Computed values

HSE06 + SOC predicts that In0.6875Al0.3125As0.875P0.125/InAs0.25P0.75 on InP(001) has a CBO (second layer relative to the first layer) of -0.132 eV, a VBO (first layer relative to the second layer) of 0.114 eV, a computed band gap Eg of the first layer of 1.113 eV and a computed band gap Eg of the second layer of 1.094 eV.
HSE06 + SOC gives the Hg0.1875Cd0.8125Se/MgS0.3125Te0.6875 interface on Hg0.1875Cd0.8125Se(001) a CBO (second layer relative to the first layer) of 1.736 eV, a VBO (first layer relative to the second layer) of -0.055 eV, a computed band gap Eg of the first layer of 1.040 eV and a computed band gap Eg of the second layer of 2.721 eV.